1. trigonal Na13Sc2As3 [P-3m1], spin-orbit: if heavy: DFT-r2SCAN electrical resistivity due to phonon scattering at room temperature in the direction of highest conductivity (r²SCAN plus any spin-orbit coupling correction) 6.33 μΩ·cm, resistivity along the most resistive direction divided by that along the least resistive (r²SCAN, any spin-orbit correction included) 15.52, Ziman resistivity ρe-ph at T = 77 K (r²SCAN plus SOC correction, if any) 1.81 μΩ·cm, relative increase in electron-phonon resistivity with temperature at room temperature in r²SCAN (spin-orbit correction included, if any) 0.348 % per K, Drude relaxation time at room temperature 30.9 fs, r2SCAN plasma frequency 4.15 eV
2. orthorhombic LiTi3N4 [Cmmm], spin-orbit: if heavy: DFT-r2SCAN electrical resistivity due to phonon scattering at room temperature in the direction of highest conductivity (r²SCAN plus any spin-orbit coupling correction) 20.90 μΩ·cm, resistivity along the most resistive direction divided by that along the least resistive (r²SCAN, any spin-orbit correction included) 1.05, Ziman resistivity ρe-ph at T = 77 K (r²SCAN plus SOC correction, if any) 1.26 μΩ·cm, phonon-limited TCR at room temperature 0.479 % per K, electron Drude lifetime τD at room temperature from r2SCAN, with spin–orbit correction if any 10.4 fs, unscreened plasma frequency (r2SCAN, spin-orbit corrected where applicable) 4.68 eV
3. Pd16S7 [I-43m], spin-orbit: if heavy: DFT-r2SCAN electrical resistivity due to phonon scattering at room temperature in the direction of highest conductivity (r²SCAN plus any spin-orbit coupling correction) 187.32 μΩ·cm, resistivity along the most resistive direction divided by that along the least resistive (r²SCAN, any spin-orbit correction included) 1.00, phonon-limited electrical resistivity at 77 K from the Ziman formula 34.53 μΩ·cm, relative increase in electron-phonon resistivity with temperature at room temperature in r²SCAN (spin-orbit correction included, if any) 0.357 % per K, electron Drude lifetime τD at room temperature from r2SCAN, with spin–orbit correction if any 7.3 fs, unscreened plasma frequency (r2SCAN, spin-orbit corrected where applicable) 1.89 eV
4. monoclinic Y2Zr3Ru2 [C2/c], spin-orbit: if heavy: DFT-r2SCAN electrical resistivity due to phonon scattering at room temperature in the direction of highest conductivity (r²SCAN plus any spin-orbit coupling correction) 182.71 μΩ·cm, resistivity along the most resistive direction divided by that along the least resistive (r²SCAN, any spin-orbit correction included) 1.63, Ziman resistivity ρe-ph at T = 77 K (r²SCAN plus SOC correction, if any) 48.34 μΩ·cm, relative increase in electron-phonon resistivity with temperature at room temperature in r²SCAN (spin-orbit correction included, if any) 0.347 % per K, electron Drude lifetime τD at room temperature from r2SCAN, with spin–orbit correction if any 4.2 fs, unscreened plasma frequency (r2SCAN, spin-orbit corrected where applicable) 2.19 eV
5. Zr3Be2Ge2 [Immm], spin-orbit: if heavy: DFT-r2SCAN electrical resistivity due to phonon scattering at room temperature in the direction of highest conductivity (r²SCAN plus any spin-orbit coupling correction) 12.72 μΩ·cm, resistivity along the most resistive direction divided by that along the least resistive (r²SCAN, any spin-orbit correction included) 2.58, Ziman resistivity ρe-ph at T = 77 K (r²SCAN plus SOC correction, if any) 2.20 μΩ·cm, relative increase in electron-phonon resistivity with temperature at room temperature in r²SCAN (spin-orbit correction included, if any) 0.399 % per K, Drude relaxation time at room temperature 19.0 fs, r2SCAN plasma frequency 3.62 eV
6. rhombohedral CaGaC3 [R-3m], spin-orbit: if heavy: DFT-r2SCAN electrical resistivity due to phonon scattering at room temperature in the direction of highest conductivity (r²SCAN plus any spin-orbit coupling correction) 8.15 μΩ·cm, resistivity along the most resistive direction divided by that along the least resistive (r²SCAN, any spin-orbit correction included) 11.59, Ziman resistivity ρe-ph at T = 77 K (r²SCAN plus SOC correction, if any) 1.52 μΩ·cm, relative increase in electron-phonon resistivity with temperature at room temperature in r²SCAN (spin-orbit correction included, if any) 0.448 % per K, electron Drude lifetime τD at room temperature from r2SCAN, with spin–orbit correction if any 27.6 fs, unscreened plasma frequency (r2SCAN, spin-orbit corrected where applicable) 3.89 eV
7. tetragonal Nb3B2 [P4/mbm]: DFT-r2SCAN electrical resistivity due to phonon scattering at room temperature in the direction of highest conductivity (r²SCAN plus any spin-orbit coupling correction) 6.50 μΩ·cm
8. monoclinic Ti2GeSi3 [C2], spin-orbit: if heavy: DFT-r2SCAN electrical resistivity due to phonon scattering at room temperature in the direction of highest conductivity (r²SCAN plus any spin-orbit coupling correction) 11.43 μΩ·cm, resistivity along the most resistive direction divided by that along the least resistive (r²SCAN, any spin-orbit correction included) 1.13, phonon-limited electrical resistivity at 77 K from the Ziman formula 1.00 μΩ·cm, relative increase in electron-phonon resistivity with temperature at room temperature in r²SCAN (spin-orbit correction included, if any) 0.410 % per K, electron Drude lifetime τD at room temperature from r2SCAN, with spin–orbit correction if any 14.4 fs, unscreened plasma frequency (r2SCAN, spin-orbit corrected where applicable) 5.24 eV
9. tetragonal NiZnGa4 [P4/mmm], spin-orbit: if heavy: DFT-r2SCAN electrical resistivity due to phonon scattering at room temperature in the direction of highest conductivity (r²SCAN plus any spin-orbit coupling correction) 12.66 μΩ·cm, resistivity along the most resistive direction divided by that along the least resistive (r²SCAN, any spin-orbit correction included) 1.98, Ziman resistivity ρe-ph at T = 77 K (r²SCAN plus SOC correction, if any) 2.84 μΩ·cm, relative increase in electron-phonon resistivity with temperature at room temperature in r²SCAN (spin-orbit correction included, if any) 0.351 % per K, electron Drude lifetime τD at room temperature from r2SCAN, with spin–orbit correction if any 7.2 fs, unscreened plasma frequency (r2SCAN, spin-orbit corrected where applicable) 6.69 eV
10. Fe4AlSi3 [P4/mmm], spin-orbit: if heavy: DFT-r2SCAN electrical resistivity due to phonon scattering at room temperature in the direction of highest conductivity (r²SCAN plus any spin-orbit coupling correction) 5.27 μΩ·cm, resistivity along the most resistive direction divided by that along the least resistive (r²SCAN, any spin-orbit correction included) 1.26, Ziman resistivity ρe-ph at T = 77 K (r²SCAN plus SOC correction, if any) 0.36 μΩ·cm, relative increase in electron-phonon resistivity with temperature at room temperature in r²SCAN (spin-orbit correction included, if any) 0.435 % per K, electron Drude lifetime τD at room temperature from r2SCAN, with spin–orbit correction if any 44.7 fs, unscreened plasma frequency (r2SCAN, spin-orbit corrected where applicable) 4.40 eV
11. orthorhombic Sc2MgB6 [Cmmm]: DFT-r2SCAN electrical resistivity due to phonon scattering at room temperature in the direction of highest conductivity (r²SCAN plus any spin-orbit coupling correction) 6.79 μΩ·cm
12. tetragonal Sc2GaAl5 [I4mm]: DFT-r2SCAN electrical resistivity due to phonon scattering at room temperature in the direction of highest conductivity (r²SCAN plus any spin-orbit coupling correction) 12.88 μΩ·cm
13. rhombohedral Ni3CuAl5 [R3m], spin-orbit: if heavy: DFT-r2SCAN electrical resistivity due to phonon scattering at room temperature in the direction of highest conductivity (r²SCAN plus any spin-orbit coupling correction) 7.73 μΩ·cm, resistivity along the most resistive direction divided by that along the least resistive (r²SCAN, any spin-orbit correction included) 1.62, Ziman resistivity ρe-ph at T = 77 K (r²SCAN plus SOC correction, if any) 1.08 μΩ·cm, relative increase in electron-phonon resistivity with temperature at room temperature in r²SCAN (spin-orbit correction included, if any) 0.387 % per K, Drude relaxation time at room temperature 16.2 fs, r2SCAN plasma frequency 5.84 eV
14. hexagonal MoGaAl4 [P6322], spin-orbit: if heavy: DFT-r2SCAN electrical resistivity due to phonon scattering at room temperature in the direction of highest conductivity (r²SCAN plus any spin-orbit coupling correction) 9.03 μΩ·cm, resistivity along the most resistive direction divided by that along the least resistive (r²SCAN, any spin-orbit correction included) 2.06, Ziman resistivity ρe-ph at T = 77 K (r²SCAN plus SOC correction, if any) 0.92 μΩ·cm, relative increase in electron-phonon resistivity with temperature at room temperature in r²SCAN (spin-orbit correction included, if any) 0.410 % per K, electron Drude lifetime τD at room temperature from r2SCAN, with spin–orbit correction if any 31.4 fs, unscreened plasma frequency (r2SCAN, spin-orbit corrected where applicable) 3.78 eV
15. rhombohedral Mo3N2 [R-3m], spin-orbit: if heavy: DFT-r2SCAN electrical resistivity due to phonon scattering at room temperature in the direction of highest conductivity (r²SCAN plus any spin-orbit coupling correction) 30.05 μΩ·cm, resistivity along the most resistive direction divided by that along the least resistive (r²SCAN, any spin-orbit correction included) 1.45, Ziman resistivity ρe-ph at T = 77 K (r²SCAN plus SOC correction, if any) 4.98 μΩ·cm, relative increase in electron-phonon resistivity with temperature at room temperature in r²SCAN (spin-orbit correction included, if any) 0.385 % per K, electron Drude lifetime τD at room temperature from r2SCAN, with spin–orbit correction if any 4.4 fs, unscreened plasma frequency (r2SCAN, spin-orbit corrected where applicable) 5.75 eV
16. monoclinic Zr2Al5Si [C2/m]: DFT-r2SCAN electrical resistivity due to phonon scattering at room temperature in the direction of highest conductivity (r²SCAN plus any spin-orbit coupling correction) 10.86 μΩ·cm
17. Ni3Ga2Ge [P-6m2], spin-orbit: if heavy: DFT-r2SCAN electrical resistivity due to phonon scattering at room temperature in the direction of highest conductivity (r²SCAN plus any spin-orbit coupling correction) 4.08 μΩ·cm, resistivity along the most resistive direction divided by that along the least resistive (r²SCAN, any spin-orbit correction included) 7.49, Ziman resistivity ρe-ph at T = 77 K (r²SCAN plus SOC correction, if any) 1.38 μΩ·cm, relative increase in electron-phonon resistivity with temperature at room temperature in r²SCAN (spin-orbit correction included, if any) 0.368 % per K, electron Drude lifetime τD at room temperature from r2SCAN, with spin–orbit correction if any 18.6 fs, unscreened plasma frequency (r2SCAN, spin-orbit corrected where applicable) 5.22 eV
18. rhombohedral Sc3Zr2N4 [R-3m]: DFT-r2SCAN electrical resistivity due to phonon scattering at room temperature in the direction of highest conductivity (r²SCAN plus any spin-orbit coupling correction) 24.13 μΩ·cm
19. La3AlO [Pm-3m], spin-orbit: if heavy: DFT-r2SCAN electrical resistivity due to phonon scattering at room temperature in the direction of highest conductivity (r²SCAN plus any spin-orbit coupling correction) 23.59 μΩ·cm, resistivity along the most resistive direction divided by that along the least resistive (r²SCAN, any spin-orbit correction included) 1.00, Ziman resistivity ρe-ph at T = 77 K (r²SCAN plus SOC correction, if any) 4.28 μΩ·cm, relative increase in electron-phonon resistivity with temperature at room temperature in r²SCAN (spin-orbit correction included, if any) 0.358 % per K, electron Drude lifetime τD at room temperature from r2SCAN, with spin–orbit correction if any 14.0 fs, unscreened plasma frequency (r2SCAN, spin-orbit corrected where applicable) 3.85 eV
20. orthorhombic MoRu6Al5 [Immm]: DFT-r2SCAN electrical resistivity due to phonon scattering at room temperature in the direction of highest conductivity (r²SCAN plus any spin-orbit coupling correction) 11.87 μΩ·cm
21. Zr4C3 [C2/c], spin-orbit: if heavy: DFT-r2SCAN electrical resistivity due to phonon scattering at room temperature in the direction of highest conductivity (r²SCAN plus any spin-orbit coupling correction) 19.06 μΩ·cm, resistivity along the most resistive direction divided by that along the least resistive (r²SCAN, any spin-orbit correction included) 1.56, Ziman resistivity ρe-ph at T = 77 K (r²SCAN plus SOC correction, if any) 1.63 μΩ·cm, relative increase in electron-phonon resistivity with temperature at room temperature in r²SCAN (spin-orbit correction included, if any) 0.478 % per K, Drude relaxation time at room temperature 21.2 fs, r2SCAN plasma frequency 3.12 eV
22. Ru2B [P63/mmc], spin-orbit: if heavy: DFT-r2SCAN electrical resistivity due to phonon scattering at room temperature in the direction of highest conductivity (r²SCAN plus any spin-orbit coupling correction) 8.08 μΩ·cm, resistivity along the most resistive direction divided by that along the least resistive (r²SCAN, any spin-orbit correction included) 1.35, Ziman resistivity ρe-ph at T = 77 K (r²SCAN plus SOC correction, if any) 0.76 μΩ·cm, relative increase in electron-phonon resistivity with temperature at room temperature in r²SCAN (spin-orbit correction included, if any) 0.417 % per K, electron Drude lifetime τD at room temperature from r2SCAN, with spin–orbit correction if any 19.3 fs, unscreened plasma frequency (r2SCAN, spin-orbit corrected where applicable) 5.35 eV
23. monoclinic Ti2NbB6 [C2/m]: DFT-r2SCAN electrical resistivity due to phonon scattering at room temperature in the direction of highest conductivity (r²SCAN plus any spin-orbit coupling correction) 5.67 μΩ·cm
24. CoBe8Ga [R-3m], spin-orbit: if heavy: DFT-r2SCAN electrical resistivity due to phonon scattering at room temperature in the direction of highest conductivity (r²SCAN plus any spin-orbit coupling correction) 25.25 μΩ·cm, resistivity along the most resistive direction divided by that along the least resistive (r²SCAN, any spin-orbit correction included) 1.22, Ziman resistivity ρe-ph at T = 77 K (r²SCAN plus SOC correction, if any) 1.82 μΩ·cm, phonon-limited TCR at room temperature 0.476 % per K, electron Drude lifetime τD at room temperature from r2SCAN, with spin–orbit correction if any 11.9 fs, unscreened plasma frequency (r2SCAN, spin-orbit corrected where applicable) 3.78 eV